Computed values

Within PBE, ordered Ba0.5Sr0.5TiO3 (space group P4/mmm) (+6.75% shear strain between [110] and [001]) is found to have a CBM effective mass of 0.58 m0.